DFT results

DFT (r2SCAN) gives AlMn2Ge2 (space group P4/nmm, #129) (remark: the magnetic order is undecided) a site magnetic moment (max.) of 3.75 μ_B, a μ_0M_s of 0.10 T, an absolute spin polarisation at the Fermi level of 1 % and a min(E_non-FM) − EFM of -50 meV per magnetic atom. r2SCAN+U predicts that VNb2O5 (space group Cc, #9) has a site magnetic moment (max.) of 2.04 μ_B, a μ_0M_s of 0.00 T and a min(E_non-FM) − EFM of -6 meV per magnetic atom. r2SCAN+U predicts that CoCuRbO2 (space group R3m, #160) has a site magnetic moment (max.) of 2.47 μ_B, a μ_0M_s of 0.00 T, an absolute spin polarisation at the Fermi level of 0.00 % and a min(E_non-FM) − EFM of -28 meV per magnetic atom. DFT (r2SCAN) gives lithium iron arsenide (LiFeAs) (space group P4/nmm, #129) a site magnetic moment (max.) of 2.82 μ_B, a μ_0M_s of 0.00 T, an absolute spin polarisation at the Fermi level of 0.00 % and a min(E_non-FM) − EFM of -121 meV per magnetic atom. DFT (PBEsol) gives AcCoNi4 (space group P-6m2) a site magnetic moment (max.) of 1.44 μ_B, a μ_0M_s of 0.37 T, an absolute spin polarisation at the Fermi level of 66 % and a min(E_non-FM) − EFM of 75 meV per magnetic atom. r2SCAN+rVV10 gives Ru2P2Se (space group P2_1, #4) a site magnetic moment (max.) of 0.27 μ_B, a μ_0M_s of 0.00 T and an absolute spin polarisation at the Fermi level of 0.00 %. r2SCAN+U gives TaNi2O4 (space group P2/m, #10) a site magnetic moment (max.) of 1.68 μ_B, a μ_0M_s of 0.00 T and a min(E_non-FM) − EFM of -4 meV per magnetic atom. DFT (PBEsol) predicts that Co7H (space group R-3m) has a site magnetic moment (max.) of 1.68 μ_B, a μ_0M_s of 1.67 T, an absolute spin polarisation at the Fermi level of 70 % and a min(E_non-FM) − EFM of 13 meV per magnetic atom. DFT (r2SCAN) predicts that Fe3Cu3Se8 (space group R-3m, #166) (remark: the magnetic order is undecided) has a site magnetic moment (max.) of 3.18 μ_B, a μ_0M_s of 0.12 T, an absolute spin polarisation at the Fermi level of 3 % and a min(E_non-FM) − EFM of -1.6 meV per magnetic atom. DFT (r2SCAN) predicts that GaMo3O6 (space group C2/m) (remark: the magnetic order is undecided) has a site magnetic moment (max.) of 0.07 μ_B, a μ_0M_s of 0.02 T, an absolute spin polarisation at the Fermi level of 7 % and a min(E_non-FM) − EFM of 2 meV per magnetic atom. r2SCAN+U+rVV10 gives WMn2CuO6 (space group P1, #1) (remark: the magnetic order is undecided) a site magnetic moment (max.) of 4.08 μ_B, a μ_0M_s of 0.00 T and a min(E_non-FM) − EFM of -42.9 meV per magnetic atom. DFT (r2SCAN) predicts that Ni9Ge (space group R-3m, #166) (remark: the magnetic order is undecided) has a site magnetic moment (max.) of 0.84 μ_B, a μ_0M_s of 0.53 T, an absolute spin polarisation at the Fermi level of 67 % and a min(E_non-FM) − EFM of 1 meV per magnetic atom. r2SCAN+U+rVV10 gives FeZnOCl3 (space group P2_1, #4) a site magnetic moment (max.) of 3.74 μ_B, a μ_0M_s of 0.00 T and a min(E_non-FM) − EFM of -194 meV per magnetic atom. r2SCAN+U gives WNiCu2O5 (space group P2_1/m, #11) a site magnetic moment (max.) of 1.70 μ_B, a μ_0M_s of 0.00 T and a min(E_non-FM) − EFM of -5 meV per magnetic atom. DFT (r2SCAN) predicts that VRhGa2 (space group P4/mmm) has a site magnetic moment (max.) of 2.02 μ_B, a μ_0M_s of 0.00 T and an absolute spin polarisation at the Fermi level of 0.00 %. DFT (r2SCAN) predicts that MoLa2BaO6 (space group P2_1, #4) has a site magnetic moment (max.) of 1.04 μ_B, a μ_0M_s of 0.00 T and a min(E_non-FM) − EFM of -2 meV per magnetic atom. r2SCAN+U+rVV10 predicts that W2AlFeO6F6 (space group R3, #146) has a site magnetic moment (max.) of 4.05 μ_B, a μ_0M_s of 0.00 T and a min(E_non-FM) − EFM of -7.3 meV per magnetic atom. DFT (r2SCAN) predicts that AgIr2Cr (space group P4/mmm, #123) has a site magnetic moment (max.) of 2.85 μ_B, a μ_0M_s of 0.17 T, an absolute spin polarisation at the Fermi level of 16 % and a min(E_non-FM) − EFM of -119 meV per magnetic atom. r2SCAN+U predicts that Sr2FeAlO5 (space group Ima2) has a site magnetic moment (max.) of 3.92 μ_B, a μ_0M_s of 0.00 T and a min(E_non-FM) − EFM of -197 meV per magnetic atom. r2SCAN+U predicts that FeTiB2O6 (space group R-3, #148) has a site magnetic moment (max.) of 4.08 μ_B and a μ_0M_s of 0.75 T. r2SCAN+rVV10 gives CdScCeH7 (space group P4/nmm, #129) (remark: the magnetic order is undecided) a site magnetic moment (max.) of 0.80 μ_B, a μ_0M_s of 0.00 T, an absolute spin polarisation at the Fermi level of 0.00 % and a min(E_non-FM) − EFM of -1 meV per magnetic atom. DFT (r2SCAN) predicts that Al2GaMnTi4 (space group P4/mmm, #123) has a site magnetic moment (max.) of 3.62 μ_B, a μ_0M_s of 0.01 T, an absolute spin polarisation at the Fermi level of 33 % and a min(E_non-FM) − EFM of 60 meV per magnetic atom. DFT (r2SCAN) predicts that Fe2GeAs (space group P-6m2, #187) has a site magnetic moment (max.) of 2.48 μ_B, a μ_0M_s of 0.00 T, an absolute spin polarisation at the Fermi level of 0.00 % and a min(E_non-FM) − EFM of -99 meV per magnetic atom. r2SCAN+U gives Mo2NiO6 (space group C2/m, #12) a site magnetic moment (max.) of 1.70 μ_B, a μ_0M_s of 0.00 T and a min(E_non-FM) − EFM of -7 meV per magnetic atom.